DFT results

B8 baria by r²SCAN => rms displacement along one axis at 298 K (Ba) 0.090 Å, rms displacement along one axis at 298 K (O) 0.113 Å
Y3NS3 (space group Pnma) by r²SCAN => rms displacement along one axis at 298 K (Y) 0.081 Å, rms displacement along one axis at 298 K (N) 0.080 Å, rms displacement along one axis at 298 K (S) 0.088 Å
Sr6Te3Se2S (space group C2/m) by r2SCAN+rVV10 => rms displacement along one axis at 298 K (Sr) 0.102 Å, rms displacement along one axis at 298 K (Te) 0.099 Å, rms displacement along one axis at 298 K (Se) 0.098 Å, rms displacement along one axis at 298 K (S) 0.102 Å
AgHg2AlTe4 (space group I-42m) by r2SCAN+rVV10 => rms displacement along one axis at 298 K (Ag) 0.185 Å, rms displacement along one axis at 298 K (Hg) 0.192 Å, rms displacement along one axis at 298 K (Al) 0.127 Å, rms displacement along one axis at 298 K (Te) 0.140 Å
beta-lanthanum scandium borate (space group R32) by r²SCAN => rms displacement along one axis at 298 K (La) 0.095 Å, rms displacement along one axis at 298 K (Sc) 0.074 Å, rms displacement along one axis at 298 K (B) 0.080 Å, rms displacement along one axis at 298 K (O) 0.103 Å
SrCd2Sb2 (space group P-3m1) by r2SCAN+rVV10 => rms displacement along one axis at 298 K (Sr) 0.118 Å, rms displacement along one axis at 298 K (Cd) 0.130 Å, rms displacement along one axis at 298 K (Sb) 0.112 Å
SrRh2B2 (space group Fddd) by r²SCAN => rms displacement along one axis at 298 K (Sr) 0.084 Å, rms displacement along one axis at 298 K (Rh) 0.063 Å, rms displacement along one axis at 298 K (B) 0.081 Å
lithium aluminum nitride (space group Ia-3) by r²SCAN => rms displacement along one axis at 298 K (Li) 0.093 Å, rms displacement along one axis at 298 K (Al) 0.058 Å, rms displacement along one axis at 298 K (N) 0.065 Å
RuAsTe (space group P21/c) by r²SCAN => rms displacement along one axis at 298 K (Ru) 0.055 Å, rms displacement along one axis at 298 K (As) 0.065 Å, rms displacement along one axis at 298 K (Te) 0.060 Å
HfNF (space group P21/c) by r²SCAN => rms displacement along one axis at 298 K (Hf) 0.059 Å, rms displacement along one axis at 298 K (N) 0.069 Å, rms displacement along one axis at 298 K (F) 0.103 Å
CaScO(BO3) (space group Pnma) by r²SCAN => rms displacement along one axis at 298 K (Ca) 0.078 Å, rms displacement along one axis at 298 K (Sc) 0.077 Å, rms displacement along one axis at 298 K (B) 0.076 Å, rms displacement along one axis at 298 K (O) 0.091 Å
Rb2PtCl6 (space group Fm-3m) by r2SCAN+rVV10 => rms displacement along one axis at 298 K (Rb) 0.155 Å, rms displacement along one axis at 298 K (Pt) 0.110 Å, rms displacement along one axis at 298 K (Cl) 0.148 Å
NaZnAs (space group P4/nmm) by r²SCAN => rms displacement along one axis at 298 K (Na) 0.138 Å, rms displacement along one axis at 298 K (Zn) 0.112 Å, rms displacement along one axis at 298 K (As) 0.099 Å
SrCaCr2O8 (space group I-4m2) by r²SCAN => rms displacement along one axis at 298 K (Sr) 0.093 Å, rms displacement along one axis at 298 K (Ca) 0.103 Å, rms displacement along one axis at 298 K (Cr) 0.092 Å, rms displacement along one axis at 298 K (O) 0.128 Å
clinopyroxene CaMgGe2O6 by r²SCAN => rms displacement along one axis at 298 K (Ca) 0.082 Å, rms displacement along one axis at 298 K (Mg) 0.074 Å, rms displacement along one axis at 298 K (Ge) 0.065 Å, rms displacement along one axis at 298 K (O) 0.083 Å
Ag2AlF5 (space group Immm) by r²SCAN => rms displacement along one axis at 298 K (Ag) 0.124 Å, rms displacement along one axis at 298 K (Al) 0.091 Å, rms displacement along one axis at 298 K (F) 0.129 Å
epsilon-Fe5Al8 by r²SCAN => rms displacement along one axis at 298 K (Fe) 0.074 Å, rms displacement along one axis at 298 K (Al) 0.097 Å
Ba3Tm4O9 (space group R32) by r²SCAN => rms displacement along one axis at 298 K (Ba) 0.142 Å, rms displacement along one axis at 298 K (Tm) 0.067 Å, rms displacement along one axis at 298 K (O) 0.116 Å
spinel zinc iron oxide by r2SCAN+U => rms displacement along one axis at 298 K (Zn) 0.073 Å, rms displacement along one axis at 298 K (Fe) 0.068 Å, rms displacement along one axis at 298 K (O) 0.071 Å
Ca2LaNbO6 (space group Pc) by r²SCAN => rms displacement along one axis at 298 K (Ca) 0.087 Å, rms displacement along one axis at 298 K (La) 0.083 Å, rms displacement along one axis at 298 K (Nb) 0.064 Å, rms displacement along one axis at 298 K (O) 0.096 Å
CsZr2(PO4)3 (space group R-3c) by r²SCAN => rms displacement along one axis at 298 K (Cs) 0.146 Å, rms displacement along one axis at 298 K (Zr) 0.065 Å, rms displacement along one axis at 298 K (P) 0.070 Å, rms displacement along one axis at 298 K (O) 0.105 Å
Mg3MnSe4 (space group Pmn21) by r2SCAN+rVV10 => rms displacement along one axis at 298 K (Mg) 0.127 Å, rms displacement along one axis at 298 K (Mn) 0.127 Å, rms displacement along one axis at 298 K (Se) 0.118 Å
KLi2As (space group Pmmn) by r²SCAN => rms displacement along one axis at 298 K (K) 0.167 Å, rms displacement along one axis at 298 K (Li) 0.143 Å, rms displacement along one axis at 298 K (As) 0.121 Å
cubic cadmium difluoride by r²SCAN => rms displacement along one axis at 298 K (Cd) 0.083 Å, rms displacement along one axis at 298 K (F) 0.103 Å
Ce2(CN2)N2 (space group P-3m1) by r²SCAN => rms displacement along one axis at 298 K (Ce) 0.069 Å, rms displacement along one axis at 298 K (C) 0.091 Å, rms displacement along one axis at 298 K (N) 0.097 Å
WMoF6 (space group R-3) by r2SCAN+U => rms displacement along one axis at 298 K (W) 0.084 Å, rms displacement along one axis at 298 K (Mo) 0.085 Å, rms displacement along one axis at 298 K (F) 0.126 Å
low-barium disilicate by r²SCAN => rms displacement along one axis at 298 K (Ba) 0.093 Å, rms displacement along one axis at 298 K (Si) 0.078 Å, rms displacement along one axis at 298 K (O) 0.106 Å
C8H10Mn3N8O10 (space group P21/c) by r2SCAN+rVV10 => rms displacement along one axis at 298 K (Mn) 0.117 Å, rms displacement along one axis at 298 K (C) 0.106 Å, rms displacement along one axis at 298 K (O) 0.135 Å, rms displacement along one axis at 298 K (N) 0.125 Å, rms displacement along one axis at 298 K (H) 0.213 Å
CrGeSe3 (space group R-3) by r2SCAN+rVV10 => rms displacement along one axis at 298 K (Cr) 0.091 Å, rms displacement along one axis at 298 K (Ge) 0.097 Å, rms displacement along one axis at 298 K (Se) 0.096 Å
MgV2O4 (space group I41/a) by r2SCAN+U => rms displacement along one axis at 298 K (Mg) 0.070 Å, rms displacement along one axis at 298 K (V) 0.062 Å, rms displacement along one axis at 298 K (O) 0.070 Å
Eu5Ru2O12 (space group C2/m) by r²SCAN => rms displacement along one axis at 298 K (Eu) 0.066 Å, rms displacement along one axis at 298 K (Ru) 0.060 Å, rms displacement along one axis at 298 K (O) 0.080 Å
iron titanium trioxide (space group Cc) by r2SCAN+U => rms displacement along one axis at 298 K (Fe) 0.074 Å, rms displacement along one axis at 298 K (Ti) 0.063 Å, rms displacement along one axis at 298 K (O) 0.075 Å